crystal & case & functional & remark & result \\
\hline
amorphous InGaZnO$_4$ & O atom (bonded to 1 In, 1 Ga and 2 Zn; 3.21 Å from the defect) at interstitial H (charge +1; as a hydroxyl; nearest metals Ga at 2.4 Å, Ga at 2.5 Å, Zn at 2.7 Å, Ga at 3.0 Å and Ga at 3.1 Å) & HSE06 on r2SCAN geometries & such values missed their lab check; a learned potential made the glass & quadrupole coupling C_Q of ¹⁷O -3.09 MHz \\
bare TiN(100) & reaction [CH3O]* + Mo(NtBu)2(NMe2)2 → NMe2* + [CH3O]Mo(NtBu)2(NMe2) (Mo(NtBu)2(NMe2)2 = bis(tert-butylimido)bis(dimethylamido)molybdenum) at a full inhibitor layer of trimethoxy(propyl)silane (bound by Si(nPr)(OMe)3 → SiC5H13O2* + CH3O*; 1.7 per nm²), less one molecule per cell,, 1.78 nm² cell & rev-vdW-DF2//r2SCAN+rVV10 & not checked against measurements; in the adsorbed product the ligand only bridges to the surface & reaction energy (from the separated reactants to the adsorbed products) -0.09 eV \\
clean Si(001)-(2×1) surface & reaction SiH3Cl(g) → SiH2Cl* + H* (dissociative adsorption) at facing atoms of two dimer rows (bare Si and bare Si), 2.36 nm² surface cell & HSE06-D3(BJ)//r2SCAN+rVV10 & r2SCAN+rVV10 missed its lab check on barriers; its electronic state is in doubt & reverse barrier 1.34 eV \\
normal As–As bond in the vicinity of the In$_{0.5}$Ga$_{0.5}$As(001)/Al$_2$O$_3$ interface (In$_{0.5}$Ga$_{0.5}$As with As termination) & 1.2 Å into the In0.5Ga0.5As from interface 1, the upper As-terminated (001) face of In0.5Ga0.5As against Al2O3, total charge 0, reaction: among the atoms of As-As + H2O, a step that breaks As-Al and O-H and forms As-H & RPBE & one path at one site in one model; not checked against measurements & reaction energy (final less initial state) -0.52 eV \\
α-cristobalite SiO2(101) with 4.9 single silanols per nm² & O atom (in C10H12HfLaO3; bonded to H and Hf; accepting an H bond from O) of the adsorbed product of the step Hf-O-H* + LaCp3 → Hf-O-La(C5H5)2* + CpH (earlier: HfCl4 binds at O-H and loses Cl as HCl, then H2O replaces the grafted group's Cl with OH, releasing HCl (three times)), coverage 0.61 per nm² & HSE06 ΔSCF on r2SCAN+rVV10 geometries & its lab check passed, but had no case like this; the product may have lower forms & core-level O 1s binding energy (from the vacuum level of the adsorbate-free surface, calibrated to one measured line) 537.64 eV; core-level O 1s binding-energy shift (relative to the substrate's own line) -0.31 eV \\
V_O defect in amorphous In-Ga-Zn oxide, In/Ga/Zn = 3/1/1 & average over 7 sites with 2 In + 2 Zn around the O site, E$_F$ at the CBM, relative to ½O$_2$ & DFT-HSE06 & a learned potential made the glass; not checked against measurements & formation energy (charge +2) 2.70 eV \\
yttrium-doped GaN, hexagonal BN-like polymorph with planarity enforced, 16.7% cation-site doping & in-plane cell vectors of the wurtzite phase's (0001) plane scaled by +1% biaxial strain, one special quasi-random Ga$_{40}$Y$_8$N$_{48}$ cell & DFT-r2SCAN & not checked against measurements & lattice constant a 3.325 Å; lattice constant c 5.066 Å \\
reaction dmbd* → CH3C(CH2)C(CH2)CH2* + H* on Ru(10-15) & dmbd: 2,3-dimethylbutadiene & rev-vdW-DF2 & this method missed its lab check & activation barrier from the adsorbed reactant 0.55 eV; energy of the transition state relative to the gas-phase reactant -2.62 eV \\
gas-phase dissociation As(SiMe3)Cl2 → AsCl2 + SiMe3 & - & r2SCAN-D4//ωB97X-D3(BJ) & not checked against measurements & bond dissociation energy at 0 K 2.56 eV \\
a single Co adatom on Co(0001) & - & transition-state theory on r2SCAN+rVV10 with RPBE's prefactor & this method missed its lab check on barriers; only a scale, as the barrier is under 3 kT & rate per path of hopping in the easiest direction (25 °C) 1.9e+11 s⁻¹; rate per path of hopping in the easiest direction (100 °C) 3.2e+11 s⁻¹; rate per path of hopping in the easiest direction (250 °C) 5.8e+11 s⁻¹; rate per path of hopping in the easiest direction (400 °C) 8.1e+11 s⁻¹ \\
single interstitial In atom in a-SiO$_2$ & lowest-energy site per supercell, averaged over supercells & DFT-r2SCAN & not checked against measurements; a learned potential made the glass & transition level above valence band (+3/+1) 0.10 eV; transition level above valence band (+1/0) 4.88 eV \\
neutral Ba atom interacting with a neutral Os atom in vacuum & lowest-lying state found, measured from the free-atom dissociation limit & scalar-relativistic LDA & not checked against measurements & interaction energy (0.9 Å apart) 512.1 eV; interaction energy (1 Å apart) 318.1 eV; interaction energy (1.1 Å apart) 197.7 eV \\